Calculated properties

Crystal; Space group; Case; Theory; Remark; Result
La2TaNb3Ru4; #21; -; r²SCAN; -; lowest q = 0 optical phonon frequency ν_opt (minus sign if imaginary) 71.40 cm^-1
RuGa2; #70; under 1.5 GPa; PET-OMat-S (machine-learned potential); without LO-TO splitting; ω_max(Γ) 280 cm^-1
BaCdOSe; P63mc; -0.75% biaxial strain in the (0001) plane; DD-PBE0; -; calculated smallest direct gap 2.965 eV
GaAlN2; #123; (100) biaxial strain, ε = -1%; GGA-PBEsol; -; calculated energy band gap 1.15 eV
TaAu2; #139; -; PET-OMAD-S (machine-learned potential); without LO-TO splitting; ω_max(Γ) 159 cm^-1
AgMgInSe3; Cm; -; GGA-PBEsol; -; "modulus of rigidity (Hill average) 13.57 GPa; Young's modulus (Voigt–Reuss–Hill average) 37.35 GPa; Poisson's ratio from the Hill-averaged bulk and shear moduli 0.377; longitudinal sound speed in the polycrystalline material 3.715 km/s; speed of sound (shear waves, polycrystal) 1.652 km/s"
RuNO2F6; #65; -; SevenNet-0+D3(BJ) (machine-learned potential); "doubtful: it relaxed to a cell whose proportions differ from the given one's by over 8%; without LO-TO splitting"; ω_max(Γ) 2499 cm^-1
CsNaMnTe2; I-4m2; -; r²SCAN+rVV10; -; largest on-site spin moment 4.640 μB